Calculated properties

At the HSE06 level, Cs<sub>3</sub>IrH<sub>6</sub>(1 1 0) surface [No. 225] (thickness t = 6.3 Å) shows a calculated bandgap energy of 2.4 eV.
According to r²SCAN, substitutional Nb on the Hf site in Hf<sub>2</sub>TiTaN [No. 123] (substitution level 1/12) has a mean density of states in a window of roughly ±0.4 eV centred on E<sub>F</sub> of 0.647 states/eV per atom.
According to HSE06, La<sub>3</sub>FeAl<sub>3</sub>Si<sub>2</sub>(10-10) surface [No. 189] (thickness t = 18.3 Å) (remark: doubtful: it includes the strain energy of another functional's geometry) has a surface energy of 1.1 J/m².
At the AM05 level, MoMnGaN [No. 164] shows a mean density of states in a window of roughly ±0.4 eV centred on E<sub>F</sub> of 0.658 states/eV per atom, a spin polarisation of the electronic states near the Fermi level of -28.48 % and a largest on-site spin moment of 1.594 μ_B.
According to r²SCAN, a (100) film of ZrPd<sub>2</sub>Al<sub>5</sub> (slab thickness of about 10 Å, indexed in the ordered cell, Al atoms nearest the surface replaced with In) (remark: doubtful) has a mean density of states in a window of roughly ±0.2 eV centred on E<sub>F</sub> of 0.388 states/eV per atom.
According to HSE06, Na<sub>2</sub>Cu<sub>2</sub>ZrS<sub>4</sub>(0 1 0) surface [No. 12] (thickness t = 3.7 Å) has an E<sub>vac</sub> − E<sub>CBM</sub> of 2.5 eV.
At the r²SCAN level, MnCo<sub>5</sub>(1 0 1) surface [No. 123] (thickness t = 7.1 Å) (remark: doubtful) shows a magnetization M of 2.1 μ_B/atom.
At the r²SCAN level, the (101) surface of U2N2Te [I4/mmm] (7.3 Å film) shows a surface energy of 1.0 J/m².
At the PBEsol level, Y<sub>5</sub>CuTe<sub>4</sub> [No. 87] shows a mean atomic volume of 27 Å³/atom.
At the PET-OMat-S (machine-learned potential) level, the neutral Xe interstitial in MgCdSeTe [No. 9] (pure-element reservoirs, 32-atom supercell) shows a formation energy E<sub>f</sub> of 3.2 eV.
At the r²SCAN level, TiV<sub>3</sub>C<sub>2</sub>P<sub>2</sub>(11-20) surface [No. 156] (thickness t = 4.6 Å) shows a mean density of states in a window of roughly ±0.2 eV centred on E<sub>F</sub> of 0.627 states/eV per atom.
At the r²SCAN level, the (100) surface of InGaSSe [Pmn21] (3.9 Å film) shows a calculated direct band gap of 1.898 eV.
According to HSE06, neutral antisite Al on the Pb sublattice (site 2 of 2) in NaAlPb<sub>2</sub>O<sub>6</sub> [No. 146] (pure-element reservoirs, 40-atom supercell) (remark: doubtful: it includes the strain energy of another functional's geometry) has a formation energy E<sub>f</sub> of -2.6 eV.
According to rev-vdW-DF2, a sheet of Hf<sub>4</sub>ZrSe<sub>10</sub> [No. 12] (number of layers: 1) has a calculated direct band gap of 1.226 eV.
According to LDA, La<sub>5</sub>Y<sub>3</sub>S<sub>8</sub> [No. 166] (remark: doubtful: it includes the strain energy of another functional's geometry) has a formation enthalpy of -2.3 eV per atom.
At the SOGGA11 level, a neutral missing Ga atom (site 4 of 8) in Ga<sub>8</sub>P<sub>2</sub>As<sub>3</sub>Sb<sub>3</sub> [No. 6] (pure-element reservoirs, 32-atom supercell) (remark: doubtful: it includes the strain energy of another functional's geometry) shows a formation energy E<sub>f</sub> of 2.1 eV.
According to LDA, Sn substituting for In (site 2 of 2) in YSc3In2N6 [Pm] (1 in 4) (remark: doubtful: it includes the strain energy of another functional's geometry) has a substitution energy E<sub>sub</sub> of 0.7 eV.
At the PBEsol level, TiNb<sub>2</sub>CN<sub>2</sub>(1 1 0) surface [No. 139] (thickness t = 6.5 Å) shows a mean density of states in a window of roughly ±0.2 eV centred on E<sub>F</sub> of 0.476 states/eV per atom.
At the r²SCAN level, substitutional As on the Sn site in Ca<sub>6</sub>Sn<sub>2</sub>NF [No. 139] (substitution level 1/6) shows an a-axis lattice constant of 6.876 Å, a c-axis length of 9.754 Å, an average distance from the impurity site to the 12 nearest atoms of 3.444 Å and a relative change in volume per atom of -1.432 %.
According to r²SCAN, substitutional Cl on the Se site (next to 4 Cr) in MgCr<sub>5</sub>Se<sub>8</sub> [No. 119] (substitution level 1/16) has a substitution energy E<sub>sub</sub> of -0.5 eV.
At the PET-OMat-S (machine-learned potential) level, SnGe<sub>3</sub>S<sub>2</sub>TeSe [No. 8] shows a mean atomic volume of 25 Å³/atom.
At the HSE06 level, Ca2RhF8 [C2/m] shows a calculated bandgap energy of 2.2 eV.
At the PBEsol level, the neutral N interstitial in Be<sub>2</sub>Hf [No. 191] (periodic cell with 36 atoms) shows a mean density of states in a window of roughly ±0.4 eV centred on E<sub>F</sub> of 0.522 states/eV per atom.
At the r²SCAN+rVV10 level, Ir<sub>3</sub>Ni(1 1 0) surface [No. 123] (thickness t = 7.6 Å) shows a surface energy of 3.6 J/m².
According to GLLB-SC, cubic Si<sub>3</sub>N<sub>4</sub> has a hole effective mass (harmonic mean over directions) of 0.874 m_0.
According to r²SCAN, BaLaAu2Zn2 [P-3m1] (remark: doubtful: the k-mesh, or the interpolation on it, may be too coarse) has an a-axis lattice constant of 4.634 Å and a c-axis length of 8.277 Å.
According to HSE06, As substituting for Si in Co2AlSi [Fm-3m] (1 in 8) (remark: doubtful: it includes the strain energy of another functional's geometry) has a substitution energy E<sub>sub</sub> of 1.2 eV.
At the r²SCAN+SOC level, substitutional Pt on the Rh site (9-fold site) in YRh<sub>4</sub>Ga<sub>6</sub> [No. 187] (substitution level 1/12) shows a mean density of states in a window of roughly ±0.4 eV centred on E<sub>F</sub> of 0.363 states/eV per atom.
At the HSE06+D3(BJ) level, Ta5CdSe12 [Cm] (middle pair) shows a mean density of states in a window of roughly ±0.4 eV centred on E<sub>F</sub> of 0.395 states/eV per atom.
At the HSEsol level, VB<sub>3</sub>(11-20) surface [No. 166] (thickness t = 5.8 Å) shows a calculated bandgap energy of 0.0 eV.
At the HSE06 level, La3SbO3 [C2/m] shows a calculated bandgap energy of 1.3 eV.
At the PBEsol level, Ba<sub>2</sub>TaAs<sub>3</sub> [No. 63] shows a minimum optical phonon frequency ω<sub>min</sub> at the Γ point (imaginary modes negative) of 42.86 cm⁻¹.